According to DFT (PBEsol), the TaPd (110) surface (P4/nmm, #129) (11.6 Å thick) has a density of states N(E) averaged over approximately EF ± 0.2 eV of 0.746 states/eV per atom.